DFT results

Task: estimate the r2SCAN+rVV10 result for MoCl5 adsorbed on a full inhibitor layer of (dimethylamino)trimethylsilane (bound by SiMe3(NMe2) + H* → SiC3H9* + C2H7N; 2.0 per nm²), less one molecule per cell, on β-Si3N4(0001) surface with OH and NH densities of 6.0 and 6.0 nm⁻², respectively (A = 1.50 nm² per cell) (remark: the slab has a lower form).
Answer: shortest distance from the molecule's Cl to the surface's H 2.27 Å, shortest distance from the molecule's Mo to the surface's O 2.21 Å, z(Mo, precursor) − z(top heavy atom, undisturbed layer) -0.1 Å and q_Bader of the adsorbed molecule -0.15 e